PBEsol gives the (11-20) surface of Li4Ag2InBi (R3m) (4.6 Å film) a surface energy γ of 0.66 J/m^2.

PBE gives a (11-20) slab of LiNiSSe (No. 156) (5.2 Å film) a work function φ of 4.85 eV.